First-principles data

trigonal Pb₃Zn₃Se₅Te in P3m1, No. 156 by r2SCAN => theoretical direct gap Eg,dir 1.310 eV